First-principles data

When LiFeP3O9 (space group P212121) is calculated with r2SCAN+U, the K_0 is 77 GPa.
When Mn₃RhN antiperovskite is calculated with DFT (r2SCAN), the σ_abs/V for a small spherical nanoparticle in water at λ = 400–700 nm is 14 μm²/μm³ and the σ_abs/V for a small spherical nanoparticle in water at λ = 700–1350 nm is 5.3 μm²/μm³.
We ran r2SCAN+rVV10 on C₁₂H₂₈Cl₂CuN₄O₁₀ (space group No. 2) and found that its μ_Cu is 0.59 μB.
We ran DFT (r2SCAN) on Ni₅SiBi (space group No. 123) and found that its free-carrier plasma frequency is 3.63 eV, its Fermi-surface rms average of v_F is 3.59 ×10⁵ m/s, its product of resistivity and mean free path is 14.4 ×10⁻¹⁶ Ω m², its lowest plasma frequency ω_p is 3.58 eV, its largest principal value of ω_p is 3.66 eV and its electrical resistivity times electron mean free path (ρ·λ) for transport along the best axis is 13.9 ×10⁻¹⁶ Ω m².
When Ni₂FeS₄ (space group No. 227) is calculated with DFT (r2SCAN) (remark: metallic, and in good metals electrons carry most of the heat), the Pugh's ductility index (B/G) is 2.36, the speed of sound (longitudinal) is 5.57 km s⁻¹, the transverse elastic wave velocity v_t is 2.90 km s⁻¹, the average elastic wave velocity v_m is 3.25 km s⁻¹, the θ_D is 384 K and the κ_ph,min is 1.0 W/(m K).
We ran DFT (r2SCAN) on Fe₂RhSe₄ (space group No. 12) (remark: With all its spins parallel, the crystal lies 35 meV per spin above this order in r2SCAN+rVV10, which is far more than in the model. So its spins don't follow the model, and none of these values can be relied on) and found that its average iron spin moment with its induced spin polarisation included is 3.13 μB.
When Ca3PbTi4O12 (space group Pm) is calculated with DFT (r2SCAN), the mean Bader atomic volume of calcium is 11.5 Å^3, the mean Bader atomic volume of lead is 17.9 Å^3, the mean Bader atomic volume of titanium is 6.8 Å^3 and the mean Bader atomic volume of oxygen is 12.5 Å^3.
When C₅H₉N₂O₈Sm (space group No. 20) is calculated with r2SCAN+rVV10, the electron mass parallel to the c-axis is 3.2 m₀ and the conduction-band effective mass along a is 7.2 m₀.
When AcCoIO₆ (space group No. 149) is calculated with DFT (r2SCAN), the m*_DOS (electrons) is 1.3 m₀, the effective density of states at the conduction band edge at room temperature is 3.9e+19 cm⁻³, the gap to the next-higher conduction band in the same spin channel is 0.05 eV, the hole DOS effective mass is 31 m₀, the effective density of states for holes at room temperature is 4.3e+21 cm⁻³ and the splitting between the top valence band and the next same-spin band is 0.00 eV.
We ran r2SCAN+rVV10 shifted to the HSE06 gap on Na₃Sc₃USe₈ (space group No. 166) and found that its refractive index at 589 nm (E ⊥ c) is 2.85 and its refractive index for 589 nm light polarised parallel to the c-axis is 2.39.
We ran hybrid DFT (HSE06) on TmYH2Br4 (space group P-6m2) (remark: 4f levels left out) and found that its computed smallest valence-to-conduction band separation at the same k-point is 4.67 eV.
Experiment gives BaB2O4 (β, R3c) a density of 3.85 g/cm³ (calculated from X-ray cell, X-ray diffraction). We ran DFT (r2SCAN) on BaB2O4 (space group Imma) and found that its E above hull is 35 meV/atom, its cohesion energy is 6.55 eV per atom and its ρ_calc is 4.74 g/cm^3.
We ran r2SCAN shifted to the HSE06 gap on K₄Ge₂O[B₄O₈(OH)]₂ (space group No. 15) and found that its RI at 589 nm (vibration direction 30° from a) is 1.56, its n (λ = 589 nm, E at 32° to c) is 1.58 and its n (E ∥ b, λ = 589 nm) is 1.60.
When EuNpO4 (space group C2/c) is calculated with DFT (r2SCAN), the magnetic moment is 1.33 μ_B/atom.
We ran DFT (r2SCAN) on Pb₃(IO₃)₂Cl₄ (space group No. 15) and found that its ΔH_f is -0.92 eV per atom.
When Fe₂Ni₃Pd₂ (space group No. 12) is calculated with DFT (r2SCAN), the ΔH_f is -0.04 eV per atom.
When K3PdIn3O8 (space group R-3m) is calculated with r2SCAN shifted to the HSE06 gap, the refractive index at 589 nm (E ⊥ c) is 2.10 and the refractive index for 589 nm light polarised parallel to the c-axis is 1.91.
We ran r2SCAN+SOC on NaLi₂SbCl₆ (space group No. 146) and found that its spin-orbit-induced spin splitting in the valence band is 12 meV, its spin-splitting energy ΔE (CB) is 12 meV and its conduction-band spin-splitting coefficient α is 0.20 eV Å.
We ran DFT (r2SCAN) on cubic Rb₂KInF₆ and found that its mean Bader atomic volume of rubidium is 28.4 Å^3, its mean Bader atomic volume of potassium is 17.4 Å^3, its mean Bader atomic volume of indium is 10.9 Å^3 and its mean Bader atomic volume of fluorine is 17.4 Å^3.
When UCoAl (space group P-62m) is calculated with DFT (r2SCAN), the μ_U is 1.79 μB.
When Ca₂InBiSb (space group No. 11) is calculated with r2SCAN+rVV10, the Im ε_inter at ħω = 0.5 eV is 35, the Im ε_inter at ħω = 0.75 eV is 20, the Im ε_inter at ħω = 1 eV is 12, the Im ε_inter at ħω = 1.25 eV is 8.9, the Im ε_inter at ħω = 1.5 eV is 7.4 and the Im ε_inter at ħω = 2 eV is 8.6.
We ran DFT (r2SCAN) on Zr3Cu (space group Imm2) and found that its avg. Bader charge (Zr) is 0.49 e and its avg. Bader charge (Cu) is -1.48 e.
We ran DFT (r2SCAN) on Sc₄Ni₂PtZn (space group No. 166) and found that its mean Bader atomic volume of scandium is 10.9 Å^3, its mean Bader atomic volume of nickel is 20.9 Å^3, its mean Bader atomic volume of platinum is 28.0 Å^3 and its mean Bader atomic volume of zinc is 21.4 Å^3.
When MgAu₂Sn (space group No. 6) is calculated with hybrid DFT (HSE06), the computed band gap is 0.00 eV.
When Li2TlNp3Se6 (space group C2/m) is calculated with r2SCAN+rVV10, the avg. Bader charge (Li) is 0.92 e, the avg. Bader charge (Tl) is 0.50 e, the avg. Bader charge (Np) is 1.77 e and the avg. Bader charge (Se) is -1.27 e.
When CeUBr₂Cl₄ (space group No. 6) is calculated with r2SCAN+U, the cell volume per atom is 27.9 A^3/atom.
When Au₃Zn₄ (space group No. 166) is calculated with DFT (r2SCAN), the ΔH_f is -0.21 eV per atom.
We ran DFT (r2SCAN) on ordered ScSb₀.₂As₀.₈ (space group No. 87) and found that its arsenic 4s occupation number per atom is 1.6, its centre of gravity of the occupied As 4s states with respect to the Fermi energy is -10.74 eV, its arsenic 4p occupation number per atom is 4.1 and its centre of gravity of the occupied As 4p states with respect to the Fermi energy is -2.66 eV.
We ran DFT (r2SCAN) on Zr4C2BiSb (space group P-6m2) and found that its σ_abs/V for a small spherical nanoparticle in water at λ = 400–700 nm is 17 μm²/μm³ and its σ_abs/V for a small spherical nanoparticle in water at λ = 700–1350 nm is 5.6 μm²/μm³.
We ran DFT (r2SCAN) on SrMgAgAu (space group No. 160) and found that its mean Bader atomic volume of strontium is 21.4 Å^3, its mean Bader atomic volume of magnesium is 8.7 Å^3, its mean Bader atomic volume of silver is 33.2 Å^3 and its mean Bader atomic volume of gold is 38.4 Å^3.
When BiMgPaO₆ (space group No. 149) is calculated with DFT (r2SCAN), the E above hull is 69 meV/atom, the cohesion energy is 5.54 eV per atom, the ρ_calc is 7.90 g/cm^3 and the heat of formation with spin-orbit effects included is -2.452 eV per atom.
When Cs₄Pd(PO₄)₂ (space group No. 2) is calculated with DFT (r2SCAN), the cesium 5p occupation number per atom is 5.9, the cesium 5p band centre (filled states only, valence band top at zero) is -7.28 eV, the palladium 4d occupation number per atom is 8.6, the palladium 4d band centre (filled states only, valence band top at zero) is -1.57 eV, the phosphorus 3p occupation number per atom is 1.1 and the phosphorus 3p band centre (filled states only, valence band top at zero) is -5.14 eV.